Computed values

ScGe [Cmcm] by DFT (r2SCAN) → hyperbolic window width ΔE 0.00 eV, C* 3, perceptual lightness L* 71, redness (a*) -3, yellowness (b*) 0.00, smallest principal plasma frequency ħω_p 2.27 eV
κ-Co3AlC by DFT (r2SCAN) → hyperbolic window width ΔE 0.00 eV, C* 6, perceptual lightness L* 77, redness (a*) 2, yellowness (b*) 5, smallest principal plasma frequency ħω_p 3.82 eV
YNiSn [P-62m] by DFT (r2SCAN) → hyperbolic window width ΔE 0.00 eV, C* 9, perceptual lightness L* 74, redness (a*) 9, yellowness (b*) 1, smallest principal plasma frequency ħω_p 2.36 eV
YCo2SnC [Cmcm] by DFT (r2SCAN) → hyperbolic window width ΔE 0.00 eV, C* 3, perceptual lightness L* 76, redness (a*) 0.00, yellowness (b*) 3, smallest principal plasma frequency ħω_p 2.64 eV
Ta2Si3Te [Cmcm] by r²SCAN+rVV10 → hyperbolic window width ΔE 0.00 eV, C* 4, perceptual lightness L* 71, redness (a*) 4, yellowness (b*) 1, smallest principal plasma frequency ħω_p 1.64 eV
Pt2Si3 [P63/mmc] by DFT (r2SCAN) → hyperbolic window width ΔE 0.00 eV, C* 3, perceptual lightness L* 71, redness (a*) 3, yellowness (b*) 2, smallest principal plasma frequency ħω_p 4.94 eV
TaSeS [P3m1] by r²SCAN+rVV10 → hyperbolic window width ΔE 0.12 eV, C* 25, perceptual lightness L* 69, redness (a*) 4, yellowness (b*) 24, smallest principal plasma frequency ħω_p 1.93 eV
BaPd2InSn [P4/nmm] by DFT (r2SCAN) → hyperbolic window width ΔE 0.00 eV, C* 25, perceptual lightness L* 84, redness (a*) -6, yellowness (b*) 25, smallest principal plasma frequency ħω_p 3.53 eV
MgWB4 [P6/mmm] by DFT (r2SCAN) → hyperbolic window width ΔE 0.00 eV, C* 10, perceptual lightness L* 74, redness (a*) 9, yellowness (b*) 6, smallest principal plasma frequency ħω_p 3.32 eV
LiZrNi2 [Fm-3m] by DFT (r2SCAN) → hyperbolic window width ΔE 0.00 eV, C* 5, perceptual lightness L* 73, redness (a*) 1, yellowness (b*) -5, smallest principal plasma frequency ħω_p 5.74 eV
Ca4In3Ge4 [C2/m] by DFT (r2SCAN) → hyperbolic window width ΔE 0.00 eV, C* 3, perceptual lightness L* 78, redness (a*) 1, yellowness (b*) -3, smallest principal plasma frequency ħω_p 2.37 eV
Ca3Au5P4 [R-3m] by r²SCAN+rVV10 → hyperbolic window width ΔE 0.12 eV, C* 5, perceptual lightness L* 71, redness (a*) -4, yellowness (b*) 4, smallest principal plasma frequency ħω_p 0.10 eV